C₂LiN₃ (#36)
functional: DFT-r2SCAN
compression modulus: 317 GPa

AuGdSi (#187)
functional: DFT-r2SCAN
theoretical density: 9.95 g/cm3
energy above the lowest-energy combination of other phases: 11 meV per atom
E_coh: 4.91 eV atom⁻¹
DOS(E_F): 0.38 per eV per atom

B₆HfNbTi (#187)
functional: DFT-r2SCAN
shear modulus G: 240 GPa
modulus of elasticity: 555 GPa

GeMnTe₃ (#148)
functional: DFT-r2SCAN
E_form: -0.3 eV atom⁻¹

H-phase CSTi₂
functional: DFT-PBE
net spin moment: 0.0 μ_B/atom

Na3VO4 (Pmn21)
functional: DFT-r2SCAN
atomic volume: 15 Å^3/atom

AsCuSr (#194)
functional: r2SCAN+rVV10
theoretical density: 5.69 g/cm3
energy above the lowest-energy combination of other phases: -84 meV per atom
E_coh: 3.99 eV atom⁻¹

H₂MnNa₂O (#9)
functional: DFT-r2SCAN
atomic volume: 14 Å^3/atom

B₂Be₇Se₁₀ (#5)
functional: DFT-r2SCAN
theoretical density: 4.44 g/cm3
energy above the lowest-energy combination of other phases: 43 meV per atom
E_coh: 4.09 eV atom⁻¹

As₄CsFO₆ (#1)
functional: rev-vdW-DF2
computed E_g (direct): 3.03 eV

beta-Mg3As2 (P-3m1)
functional: r2SCAN+rVV10
net spin moment: 0.0 μ_B/atom

Ag₆Al₂O₉Si₂ (#1)
functional: DFT-r2SCAN
atomic volume: 14 Å^3/atom

TiF₂ (titanium difluoride) (#136)
functional: r2SCAN+U
theoretical density: 3.56 g/cm3
measured: TiF2 (phase not stated): density 3.79 g/cm³ (powder, 298 K)

low-temperature orthorhombic La₂NiO₄
functional: DFT-PBE
net spin moment: 0.0 μ_B/atom

Na₂Ni₃Se₄ (#70)
functional: DFT-HSE06
computed electronic band gap: 1.2 eV

AgTcO4 (I-42m)
functional: r2SCAN+rVV10, under hydrostatic pressure
hydrostatic bulk modulus: 41 GPa